DFT results

Q: What does PBEsol+DMFT at 600 K give for Sr2FeRuO6 (C2/m) (double counting: following, kelvin: 600)?
A: The magnetic-ion contribution to the states at the poorer edge of that gap is 17 %.

Task: estimate the PBEsol+DMFT at 600 K result for Ca3ZnCoO6 (Cmcm).
Answer: magnetic-ion contribution to the states at the poorer edge of that gap 0.00 %

Q: What does r²SCAN+DMFT at 600 K give for 1T-VS2 (P-3m1)?
A: The magnetic-ion contribution to the states at the poorer edge of that gap is 0.00 %.

Task: estimate the r²SCAN+DMFT at 600 K result for In2CrO5 (Pnma) (double counting: following, bands: r2scan, kelvin: 600).
Answer: magnetic-ion contribution to the states at the poorer edge of that gap 0.00 %

Q: What does r²SCAN+DMFT at 600 K give for GeVO4 (P-421m)?
A: The magnetic-ion contribution to the states at the poorer edge of that gap is 86 %.

Q: What does PBEsol+DMFT at 600 K give for MnVO3 (Pnma)?
A: The magnetic-ion contribution to the states at the poorer edge of that gap is 81 %.

Q: What does PBEsol+DMFT at 600 K give for CdI2-type CoO2 (double counting: following, kelvin: 600)?
A: The magnetic-ion contribution to the states at the poorer edge of that gap is 0.00 %.

Task: estimate the PBEsol+DMFT at 600 K result for Ca2MoO4 (Fd-3m) (double counting: following, bands: pbesol, kelvin: 600).
Answer: magnetic-ion contribution to the states at the poorer edge of that gap 71 %

Q: What does PBEsol+DMFT at 600 K give for CrP2O7 (P21) (double counting: following, kelvin: 600)?
A: The magnetic-ion contribution to the states at the poorer edge of that gap is 73 %.

Q: What does PBEsol+DMFT at 600 K give for Pb2MnO4 (P-421c)?
A: The magnetic-ion contribution to the states at the poorer edge of that gap is 39 %.

Task: estimate the PBEsol+DMFT at 600 K result for MnMo2O4 (Fd-3m) (double counting: following, bands: pbesol, kelvin: 600).
Answer: magnetic-ion contribution to the states at the poorer edge of that gap 84 %

Task: estimate the PBEsol+DMFT at 600 K result for BeNiScO4 (Pnma) (double counting: following, bands: pbesol, kelvin: 600).
Answer: magnetic-ion contribution to the states at the poorer edge of that gap 0.00 %